First-principles data

We ran DFT (r2SCAN) on hexagonal La4NS3Cl3 [P6_3mc] and found that its m_e* is 4.60 m0. When K2LiUSe4 [P2/m] is calculated with r²SCAN+rVV10, the m_e* is 8.20 m0. When tetragonal NdPuZn2Sb2O2 [P4mm] is calculated with DFT (r2SCAN), the m_e* is 17.00 m0. We ran r²SCAN+rVV10 on CaB2Se6 [Cmce] and found that its m_e* is 1.20 m0. We ran DFT (r2SCAN) on CuCrSnSe4 [Imma] and found that its m_e* is 0.53 m0. We ran DFT (r2SCAN) on tetragonal Li2CeNdO2Te2 [P4mm] and found that its m_e* is 4.80 m0. When triclinic RbPdI2Br6 [P1] is calculated with r²SCAN+rVV10, the m_e* is 1.50 m0. When orthorhombic TlCdCrF6 [Imma] is calculated with r²SCAN+U, the m_e* is 2.30 m0. When monoclinic C14H19N3 [P2_1] is calculated with r²SCAN+rVV10, the m_e* is 2.90 m0. When tetragonal CsKNp2O7 [P4/mmm] is calculated with DFT (r2SCAN), the m_e* is 3.20 m0. When monoclinic Cs2Hg2UTe4 [P2/m] is calculated with r²SCAN+rVV10, the m_e* is 5.10 m0. We ran r²SCAN+U on orthorhombic lithium manganese(III) oxide [Pmmn] and found that its m_e* is 1.80 m0. When hexagonal Ca6CoN5 [P6_3/mcm] is calculated with DFT (r2SCAN), the m_e* is 26.00 m0. We ran r²SCAN+rVV10 on orthorhombic LiAB [Pbca] and found that its m_e* is 0.60 m0. We ran DFT (r2SCAN) on tetragonal AgGaSiO4 [I-4] and found that its m_e* is 0.41 m0. When monoclinic ZnMn2Cl6 [C2/c] is calculated with r²SCAN+U+rVV10, the m_e* is 4.30 m0. When BiOF [Pbcm] is calculated with DFT (r2SCAN), the m_e* is 0.52 m0. When monoclinic Li2HgNiF6 [P2_1/c] is calculated with r²SCAN+U, the m_e* is 0.71 m0. When NaLiHfBr6 [P-31c] is calculated with r²SCAN+rVV10, the m_e* is 4.10 m0. We ran r²SCAN+rVV10 on orthorhombic Ba2CuPaS5 [Cmc2_1] and found that its m_e* is 11.00 m0. When monoclinic Cs2BaCeSe4 [P2/m] is calculated with r²SCAN+rVV10, the m_e* is 21.00 m0. We ran r²SCAN+rVV10 on triclinic C20H6F10N2 [P-1] and found that its m_e* is 1.30 m0. We ran DFT (r2SCAN) on tetragonal DyCuOSe [P4/nmm] and found that its m_e* is 0.27 m0. When monoclinic MnTc2O8 [C2/m] is calculated with r²SCAN+rVV10, the m_e* is 1.70 m0. We ran r²SCAN+rVV10 on triclinic C2H5N11O2 [P-1] and found that its m_e* is 20.00 m0. When SrSn2Se3 [Pmc21] is calculated with r²SCAN+rVV10, the m_e* is 0.23 m0. When monoclinic RaIn2O4 [P2_1/m] is calculated with DFT (r2SCAN), the m_e* is 0.29 m0. We ran r²SCAN+rVV10 on monoclinic ordered Rb1.5Na0.5CuP [Pm] and found that its m_e* is 0.45 m0. When ZnF2 [P42/nmc] is calculated with DFT (r2SCAN), the m_e* is 0.44 m0. When tetragonal Cs3Au2Br [P4/mmm] is calculated with DFT (r2SCAN), the m_e* is 0.47 m0. We ran r²SCAN+rVV10 on rhombohedral Tl2SrTe2 [R-3m] and found that its m_e* is 0.34 m0. When K2ZrSi3O9·H2O [P212121] is calculated with DFT (r2SCAN), the m_e* is 0.64 m0.